Computed values

Within r2SCAN meta-GGA, interstitial H in amorphous InGaZnO4 of low density (5.24 g/cm³) (mean over O sites bonded to 2 In + 2 Zn) (remark: a learned potential made the glass; not checked against measurements) is found to have an energy relative to the mean O site, charge state +1 of -0.05 eV. Within r2SCAN meta-GGA, interstitial H in a non-crystalline In-Ga-Zn mixed oxide (In:Ga:Zn = 3:1:1 by moles of metal) (O–(3 In, 1 Zn) sites, mean value) (remark: a learned potential made the glass; not checked against measurements) is found to have an energy relative to the mean O site, charge state +1 of 0.03 eV. V_O in a-In-Ga-Zn-O (In:Ga:Zn = 3:2:1) (averaged over oxygen sites bound to 2 indium, 1 gallium and 1 zinc atoms) was studied in r2SCAN meta-GGA (remark: a learned potential made the glass; not checked against measurements), where its energy relative to the mean O site, charge state +2 equals -0.12 eV. interstitial H in a non-crystalline In-Ga-Zn mixed oxide (In:Ga:Zn = 1:3:2 by moles of metal) (O–(1 In, 3 Zn) sites, mean value) was studied in r2SCAN meta-GGA (remark: a learned potential made the glass; not checked against measurements), where its energy relative to the mean O site, charge state +1 equals -0.24 eV.